Calculations on O impurity in the Σ27 (115)/[1-10] symmetrical tilt grain boundary of fcc Cu (Γ = 1/1.00 atoms/nm²) with r2SCAN meta-GGA (remark: not checked against measurements) yield a surface segregation energy from an interstitial site in bulk Cu, solute at its most stable site on either fracture surface (negative if bound) of -2.30 eV.
Calculations on nitrogen at the coincidence-lattice interface of copper (111) with the tantalum-terminated (0001) face of WC-type TaN (one solute atom per 0.66 nm², with TaN strained -0.6% and -0.6% to fit a 4:3 surface-cell match at 30° rotation) with r2SCAN meta-GGA (remark: not checked against measurements; an idealized interface, with no sites tried inside the TaN; the host has moments that may be an artifact; the conductor would break within itself first) yield a free-surface segregation energy (interstitial, bulk Cu reference, solute on the TaN fracture face, negative = binding) of -4.79 eV.
With r2SCAN meta-GGA, we obtain for C at the coincidence interface of Cu(111) with C-terminated 3C-SiC(-1-1-1) (one solute atom per 0.72 nm², with SiC strained -1.4% and -1.4% to fit a 13:9 surface-cell match at 13.9° rotation) (remark: not checked against measurements; an idealized interface, with no sites tried inside the SiC) an E_seg,FS (interstitial site in bulk Cu, solute on the Cu fracture surface, negative if favourable) of -0.30 eV.
With r2SCAN+rVV10, we obtain for carbon at the coherent interface between copper (111) and bilayer hexagonal BN (one solute atom per 0.66 nm², with BN strained 0.7% and 0.7% to fit a 1:1 surface-cell match at 0° rotation) (remark: not checked against measurements; an idealized interface, with no sites tried inside the BN; may not be fully relaxed; includes a transfer of charge that parted faces wouldn't have) a free-surface segregation energy (interstitial, bulk Cu reference, solute on the BN fracture face, negative = binding) of 4.24 eV.
With r2SCAN meta-GGA, we obtain for C at the coincidence boundary between Cu (111) and hexagonal wurtzite AlN (0001) terminated by Al (one solute atom per 0.72 nm², with AlN strained -2.2% and -2.2% to fit a 13:9 surface-cell match at 13.9° rotation) (remark: not checked against measurements; an idealized interface, with no sites tried inside the AlN; the conductor would break within itself first; includes a transfer of charge that parted faces wouldn't have) a free-surface segregation energy (interstitial, bulk Cu reference, solute on the AlN fracture face, negative = binding) of -1.75 eV.
With r2SCAN meta-GGA, we obtain for N at the coincidence interface of Cu(111) with Ta-terminated trigonal Ta2N(0001) (one solute atom per 0.72 nm², matched at 13:9 surface cells, rotated by 13.9°, Ta2N strained by -1.2% and -1.2%) (remark: not checked against measurements; an idealized interface, with no sites tried inside the Ta2N; the conductor would break within itself first) an E_seg,FS (interstitial site in bulk Cu, solute on the Cu fracture surface, negative if favourable) of -0.68 eV.